Computed values

monoclinic zinc tungstate
functional: HSE
calculated widest gap in the density of states around E_F: 4.125 eV
calculated gap between the highest occupied and lowest unoccupied levels: 4.125 eV